Crystal & Space group & Functional & Permittivity at 633 nm (ε1) & Permittivity at 633 nm (ε2) \\
\hline
Mg4Pd15Te & P4/mmm & DFT-r2SCAN & -5.1 & 20 \\